DFT results

LAK on r²SCAN geometries run on P-doped 4H-SiC (P6₃mc, 1.0×10²¹ cm⁻³, 2.08% of Si sites substituted), periodic supercell, dopant charge state q = 0, k site next to 4 C, undoped r2SCAN cell parameters, site point group 3m, SOC not included (remark: the same calculation in HSE06 missed its lab check; another form is close in energy, and other methods may prefer it) finished: Fermi level position above the VBM = 3.302 eV, optical effective mass of electrons m*_opt = 0.453 m₀, intraband plasma frequency = 1.75 eV
HSE06 on r²SCAN geometries run on a-In–Ga–Zn–O with cation ratio In:Ga:Zn = 3:1:1, O atom (bonded to 4 In at 2.20 to 2.26 Å), defect-free quenched configuration #1 (remark: such values missed their lab check; a learned potential made the glass) finished: C_Q (e²qQ/h) of ¹⁷O = 2.66 MHz
HISS run on F-decorated O vacancy near the interface of amorphous Al₂O₃ on amorphous InGaZn₄O₇, in the amorphous Al₂O₃, 1.9 Å away from interface 1 (remark: one site in one model; a lower structure may be missing; not checked against measurements) finished: F binding energy with E_F at the valence band edge of a-InGaZn₄O₇ (free-atom reference, positive = bound) = 2.00 eV, binding energy E_b referenced to an isolated F atom, positive for a bound state, for the Fermi level at the middle of the amorphous InGaZn₄O₇ band gap = 3.70 eV, binding energy with respect to atomic F (positive = exothermic binding) at E_F = E_C of amorphous InGaZn₄O₇ = 5.39 eV
PBE0-D3(BJ) run on the gas-phase reaction Ti(vinyl)(NMe2)3 → Ti(NMe2)3 + vinyl (remark: not checked against measurements) finished: reaction enthalpy for bond cleavage at 298 K = 299.7 kJ/mol, reaction entropy at 298 K and 1 bar = 172 J/(mol K)
ωB97M(2)//PBE0-D3(BJ) run on gas-phase reaction [InH2(NMe2)]2 → 2 InH2(NMe2) (remark: not checked against measurements) finished: reaction enthalpy for dissociation at 298 K = 205.5 kJ/mol
r²SCAN run on Al (Fm-3m), Ti-O pair (Ti on Al's site and interstitial O), 108-site supercell, 4.33 Å apart, sharing 1 host neighbour, O beside 4 Al finished: relaxation volume change ΔV_rel on pairing = 0.2 Å3, maximum host-atom displacement = 0.16 angstrom, q_Bader(Ti) = 0.92 e, minimum Ti-Al distance = 2.72 angstrom, off-center displacement of Ti = 0.01 angstrom, q_Bader(O) = -1.86 e
HSE06-D3(BJ)//r²SCAN+rVV10 run on otherwise H-passivated GaN(0001) slab with the 2×2 N-adatom structure, reaction CH3* + H* → CH4(g) (recombinative desorption) at an adatom and the nearest rest atom (N-CH3 and Ga-H), surface cell area 1.05 nm² (remark: not checked against measurements) finished: ΔE_rxn (separated products) = 2.05 eV, ΔE_rxn (adsorbed products, before desorption) = 1.67 eV, E_des of the gaseous product = 0.38 eV
PBE0-D3(BJ)//ωB97X-D3(BJ) run on gas-phase dissociative ionization e⁻ + InMe2(NMe2) → InMe2 + NMe2⁺ + 2 e⁻ (remark: not checked against measurements; a ground state's spin is unsure; the ion is taken intact, though it has a lower isomer) finished: reaction threshold energy from thermochemistry at 0 K = 11.22 eV
scalar-relativistic PBE0 run on isolated neutral Zn–Ba diatomic system, lowest electronic state found, relative to the separated-atom limit (remark: not checked against measurements) finished: V(r = 0.3 Å) = 9899.7 eV, V(r = 0.35 Å) = 6679.0 eV, V(r = 0.4 Å) = 4672.3 eV, V(r = 0.45 Å) = 3278.2 eV, V(r = 0.5 Å) = 2354.6 eV, V(r = 0.6 Å) = 1312.0 eV
LC-ωPBE-D3(BJ)/SMD//B3LYP-D4 run on H₃O⁺-mediated Si–O bond hydrolysis in Si(OH)₂F–OSiH₃ (SiO₂ cluster model) in aqueous solution, plus 6 explicit H2O, etchant conc. 1 M, proceeding associatively (remark: this method missed its lab check; in ωB97M-V/SMD it lies below a neighboring minimum, so is no barrier from that side; probably too high, as the hydronium must stay beside the bond) finished: ΔG of TS2 vs. separated reactants (H transfer, 25 °C) = 61.9 kJ/mol, Gibbs free energy of TS3 (2 H transfers) relative to the separated reactants at 25 °C = 63.9 kJ/mol
transition-state theory with Eckart tunneling on ωB97M-V//ωB97X-D3(BJ) run on gas-phase oxidative addition Ir(hfac)(CO)2 + H2 → IrH2(hfac)(CO)2, hfac: hexafluoroacetylacetonate (remark: this method missed its lab check on rates; may be far slower at low pressure) finished: base-10 logarithm of the high-pressure-limit probability of reaction per collision at 100 °C = -15.1, base-10 logarithm of the high-pressure-limit probability of reaction per collision at 200 °C = -12.5, base-10 logarithm of the high-pressure-limit probability of reaction per collision at 300 °C = -10.9, base-10 logarithm of the high-pressure-limit probability of reaction per collision at 400 °C = -9.7
r²SCAN+rVV10 run on H/Si(111) (H-capped everywhere but the reacting site), band of the Si-H stretch of SiH bonded to three Si (one mode per cell) at the reacting site after the step GeH4(g) → GeH3* + H* (at two neighbouring top atoms (bare Si and bare Si)), 1.2 nm² supercell (remark: not checked against measurements; this method's intensities are noisy on Si and Ge, and weak ones by twofold or more; the product may have lower forms) finished: IR band intensity per simulation cell (electric field along the surface normal) = 14 km/mol
GGA-PBEsol run on hydroxylated (0001) surface of α-Al₂O₃ at a bridging OH coverage of 15.3 nm⁻², band of the antisymmetric Mo-F stretch of F bonded to Mo (mixed with the bend of OH bonded to two Al; the lower in wavenumber of 2 such; one mode per cell) at the reacting site after the step O-H* + MoF6 → O-MoF5* + HF, 1.4 nm² supercell (remark: such values missed their lab check in r2SCAN+rVV10; the product may have lower forms; less sure, as it couples to atoms that were held) finished: harmonic frequency = 537 1/cm
HISS run on a Si dangling bond (backed by two N and one O) near the interface of Si2N2O on Si(001), 3.4 Å into the amorphous Si2N2O from interface 2, total charge +1, reaction: Si-H + H on an anion → bare Si + H2 (remark: one path at one site in one model; the bonds that change differ from those named; not checked against measurements) finished: E(TS) w.r.t. isolated neutral DB + gas-phase H₂ + hole at E_VBM(Si) = -0.37 eV, product-state energy referenced to the neutral dangling bond alone, gaseous H₂ and a hole at the valence band edge of Si = -1.30 eV
transition-state theory on r²SCAN+rVV10 run on HfO₂ in non-crystalline form, reaction Hf-O + NH3 → Hf-NH2 + H-O of one molecule with one Hf-O bond, one typical site: 2.2 Å bond, attacked Hf with 6 O neighbors, leaving O with 4 Hf neighbors, angles to the bond 99°, 102° and 105° (remark: not checked against measurements; a learned potential made the glass; other bonds change too; the search is unsure in glasses with a metal; includes the molecule's move from another atom, where it may react more easily; the attacked bond doesn't fully break; no tunnelling or back reaction) finished: log10(k/s⁻¹) at 400 °C, with the molecule already next to the bond = -9.1, log10(k/s⁻¹) at 900 °C, with the molecule already next to the bond = 0.3
HSE06-D3(BJ)//r²SCAN+rVV10 run on α-cristobalite SiO₂(101) with 4.9 single Si-OH groups per nm², reaction O-GaEt2* → O-GaHEt* + CH2=CH2 (β-hydride elimination; following O-H* + GaEt3 → O-GaEt2* + C2H6; the grafted Ga is bonded to one O and one OH of the surface), surface cell area 1.63 nm² (remark: not checked against measurements) finished: forward reaction barrier, E_a,fwd = 2.09 eV, barrier for the back reaction of the adsorbed products = 0.70 eV
ωB97X-D3(BJ) run on gaseous Rh(Me-amd)(CO), Me-amd: N,N'-dimethylacetamidinate finished: μ_tot = 3.71 D
r²SCAN-D4//PBE0-D3(BJ) run on gas-phase reaction Rh(hfac)(CO)2 → Rh(hfac)(CO) + CO, hfac: hexafluoroacetylacetonato (remark: not checked against measurements) finished: reaction enthalpy for bond cleavage at 298 K = 242.6 kJ/mol
HSE06 run on polar orthorhombic (Pca21) Hf0.5Zr0.5O2 with N on 1.56% of the anion sites and F on 1.56% of the anion sites, stress-free, one Hf₁₆Zr₁₆O₆₂NF SQS, monodomain, 1 = long axis, 3 = polarization direction with fluorite as the nonpolar reference (remark: not checked against measurements) finished: d33 piezoelectric coefficient = -1.3 pm/V, d31 piezoelectric coefficient = -3.9 pm/V, d32 piezoelectric coefficient = -2.0 pm/V, d15 piezoelectric coefficient = -3.6 pm/V, d24 piezoelectric coefficient = 6.0 pm/V, d33,f (clamped film, along c) = -2.99 pm/V
PBEsol on HSE06 geometries run on indium phosphide, P interstitial, charge +2, spin 1/2, about C3v symmetry, nucleus: P with 1 P at 2.34 Å and 4 In at 2.63 to 2.75 Å, 2.34 Å from the atom with the most spin, mean of 3 alike (remark: this charge is never the stable one; the isotropic part lacks core polarization; in a test radical the isotropic part was over 25% off the all-electron value) finished: isotropic component of the phosphorus-31 hyperfine tensor = 59.0 MHz, ³¹P anisotropic hyperfine coupling constant b (A∥ = a + 2b) = 22.6 MHz
B2GP-PLYP-D3(BJ)//ωB97X-D3(BJ) run on gas-phase dissociative electron attachment e⁻ + disilazane → SiH3NH + SiH3⁻ (remark: not checked against measurements) finished: reaction threshold energy from thermochemistry at 0 K = 3.39 eV
r²SCAN run on reduced-density amorphous InGaZnO₄ (ρ = 4.75 g cm⁻³), O atom (bonded to 1 In and 2 Zn; 2.97 Å from the defect) at an O vacancy holding one H (charge +1; as H on metal; the missing O was bonded to 1 Ga and 3 Zn; nearest metals Ga at 1.7 Å, Zn at 2.0 Å, Zn at 2.3 Å, Zn at 2.6 Å and Ga at 3.8 Å) (remark: not checked against measurements; a learned potential made the glass; without the cell's charged background, about 0.2 eV higher per unit of positive charge; with the core hole its sign may differ) finished: O 1s BE shift (initial state only) vs. mean O BE of the defect-free film = -0.17 eV, O 1s binding energy shift in the initial-state approximation, relative to the same atom without the defect = 0.27 eV
transition-state theory on r²SCAN+rVV10 (no better than guessing on published processes) run on Si(110), with one H on each top Si atom versus amorphous SiO2 with 4.1 OH per nm², initial uptake of SiH4 with no inhibitor, precursor partial pressure 10 Pa (remark: this method missed its lab check on sticking probabilities; first steps on ideal surfaces, not a film's selectivity; one patch of a glass that a learned potential made; the slab has a lower form; this approach missed its lab check on selectivity; uptake on H-terminated Si(110) may be too low) finished: log10 of the uptake rate on H-terminated Si(110) over that on SiO2 (400 °C) = -8.3, log10 of the uptake rate on H-terminated Si(110) over that on SiO2 (500 °C) = -7.0, log10 of the uptake rate on H-terminated Si(110) over that on SiO2 (600 °C) = -6.0
HSE06 run on C (Fd-3m), Re on C's site, in its lowest form at each charge finished: (+1/0) charge transition level above the VBM at -1.5% hydrostatic volume change = 1.535 eV, (+1/0) charge transition level above the VBM at +1.5% hydrostatic volume change = 1.534 eV, thermodynamic transition level +1/0 above the valence band edge for -2% biaxial strain on (001), in the most stable defect orientation = 1.281 eV, thermodynamic transition level +1/0 above the valence band edge for +2% biaxial strain on (001), in the most stable defect orientation = 1.210 eV, CTL (+1/0) from the valence band edge at -1% strain, [110] uniaxial loading, most favourable orientation = 1.456 eV, CTL (+1/0) from the valence band edge at +1% strain, [110] uniaxial loading, most favourable orientation = 1.459 eV
PBE0-D3(BJ)//ωB97X-D3(BJ) run on the gas-phase dissociative electron attachment e⁻ + Al(C5Me5)Me2 → Al(C5Me5)Me + CH3⁻ (remark: not checked against measurements) finished: reaction threshold energy from thermochemistry at 0 K = 3.21 eV
RPBE//rev-vdW-DF2 run on Mo/N-terminated β-Mo₂N(001) with adsorbed CH₃I (remark: the same calculation in rev-vdW-DF2 missed its lab check) finished: energy of adsorption (negative = exothermic) = -0.37 eV, formation energy E_f with respect to gaseous CH₄, HI and H₂ = 0.36 eV
ωB97M-V/SMD//B3LYP-D4 run on water-induced Ge–Si bond scission in aqueous Ge(SiH₃)₃-SiH₃ (a molecular model of SiGe), direct mechanism in pure water, no adduct, 3 extra explicit H2O (remark: this method missed its lab check; ωB97M-V's barriers for Ge and SiGe are far above those from measured etch rates) finished: gas-phase electronic term ΔE‡_gas of the Gibbs energy of activation at 25 °C = 261.0 kJ/mol, implicit solvation contribution to the free energy barrier at 25 °C = -87.8 kJ/mol, ZPE contribution to ΔG‡ at 25 °C = -3.5 kJ/mol, thermal correction to ΔH‡ at 25 °C (ZPE not included) = 3.4 kJ/mol, entropy correction (-TΔS) to the Gibbs activation energy at 25 °C = 37.7 kJ/mol
transition-state theory with Eckart tunneling on ωB97M-V//ωB97X-D3(BJ) run on gas-phase insertion Pt(CH3)3Cp + SiH2 → Pt(SiH2CH3)(CH3)2Cp (remark: this method missed its lab check on rates; may be far slower at low pressure) finished: log10 of the high-pressure-limit rate constant (cm³ molecule⁻¹ s⁻¹) at 100 °C = -17.3, log10 of the high-pressure-limit rate constant (cm³ molecule⁻¹ s⁻¹) at 200 °C = -16.8, log10 of the high-pressure-limit rate constant (cm³ molecule⁻¹ s⁻¹) at 300 °C = -16.5, log10 of the high-pressure-limit rate constant (cm³ molecule⁻¹ s⁻¹) at 400 °C = -16.2
GGA-PBEsol run on Pca2₁ ZrO₂ with 6.25% Sb on cation sites, compensated by vacancies on 1.56% of O sites, unstressed, disorder represented by a single Zr₃₀Sb₂O₆₃ quasirandom cell (remark: not checked against measurements) finished: a-axis lattice constant = 5.281 angstrom, b-axis length = 5.060 angstrom, unit-cell parameter c = 5.090 angstrom
optB88-vdW on rev-vdW-DF2 geometries run on adsorbate-free anatase TiO₂(101), ordered monolayer of the thiol C12H23F3S (R-SH → RS* + H*, R = 12,12,12-trifluorododecyl, H* on a surface anion) (remark: not checked against measurements; a small difference, which magnifies errors; at one density or more, protons moved, so the layer isn't quite the equation's product) finished: reaction energy per additional molecule as coverage goes from 2.58 to 3.45 nm⁻² (negative if favourable) = -1.9 eV, reaction energy per additional molecule as coverage goes from 3.45 to 3.88 nm⁻² (negative if favourable) = -2.1 eV
r²SCAN+rVV10 run on SiC (4H polytype, (0001) surface, one OH on every top Si), etch step (*C)3Si(OH) + HBr(g) → (*C)3SiBr + H2O(g) (HBr replacing OH), 0.98 nm² supercell (remark: on the hexagonally stacked one of this polytype's two terraces) finished: energy of the highest occupied state of the initial slab, referenced to vacuum = -5.79 eV, position of the slab's lowest empty level prior to reaction, with the vacuum level set to zero = -3.01 eV, highest occupied orbital energy ε_HOMO of the slab relative to E_vac (post-step, any volatile product removed) = -5.96 eV, vacuum-aligned lowest unoccupied level of the product slab, free of gaseous products = -3.20 eV
GGA-PBEsol run on VSi2 (P6222), randomly placed V vacancies, 12.2 per 100 lattice sites, or 37% of the V sites finished: volumetric mass density = 4.03 g/cm³, relative volume difference from the pristine crystal with the same number of sites (uncertain by 0.5 percentage points or more) = -2.3 %